tetragonal Ca<sub>4</sub>BiTe<sub>2</sub>I in I4/mmm by HSE06 hybrid DFT => theoretical bandgap 1.67 eV
SrCa3Ag4 in P4/mmm by r2SCAN meta-GGA => theoretical bandgap 0.00 eV
hexagonal CaAgSb in P-62m by HSE06 hybrid DFT => theoretical bandgap 0.09 eV
Pb2CdO2Br2 in C2/m by HSE06 hybrid DFT => theoretical bandgap 3.09 eV